First-principles data

Within MACE-MPA-0 (machine-learned potential), hexagonal Zn2Pd4YCa (P-6m2) (remark: without LO-TO splitting) is found to have a highest Γ-point phonon frequency of 169 cm⁻¹.
orthorhombic Sc4AsSe3 (Cmmm) (+3% biaxial strain parallel to (001), zero out-of-plane strain) was studied in PET-OMat-S (machine-learned potential) (remark: without LO-TO splitting), where its highest Γ-point phonon frequency equals 235 cm⁻¹.
trigonal In4NAs2P (P3m1) was studied in r2SCAN (remark: without LO-TO splitting), where its highest Γ-point phonon frequency equals 506 cm⁻¹.
Within PET-OMAD-S (machine-learned potential), Ga5PAs3Sb (Imm2) (remark: without LO-TO splitting) is found to have a highest Γ-point phonon frequency of 332 cm⁻¹.
Within r2SCAN, orthorhombic TaMg3N3 (Cmcm) ((100)-plane biaxial strain: -2%) (remark: without LO-TO splitting) is found to have a highest Γ-point phonon frequency of 856 cm⁻¹.
tetragonal InIr3V2 (P4/mmm) was studied in r2SCAN (remark: without LO-TO splitting), where its highest Γ-point phonon frequency equals 310 cm⁻¹.
Within HSE06, Heusler Ni2MgSb (remark: without LO-TO splitting) is found to have a highest Γ-point phonon frequency of 279 cm⁻¹.
W4Se5Te3 (P3m1) was studied in rVV10 (remark: without LO-TO splitting), where its highest Γ-point phonon frequency equals 280 cm⁻¹.